Calculated properties

compound	system	method	remark	spacing between the facing atomic planes of layers 1 and 2 (from the bottom) [Å]	spacing between the facing atomic planes of layers 2 and 3 (from the bottom) [Å]	spacing between the facing atomic planes of layers 3 and 4 (from the bottom) [Å]	spacing between the facing atomic planes of layers 4 and 5 (from the bottom) [Å]	spacing between the facing atomic planes of layers 5 and 6 (from the bottom) [Å]
6-layer WSe2 in the AbA/BcB/AbA/BcB/CaC/AbA stacking order	atomic planes listed from the bottom, A/B/C for anions and a/b/c for cations	rev-vdW-DF2	not checked against measurements; sensitive to the choice of valence shells	3.181	3.183	3.185	3.183	3.183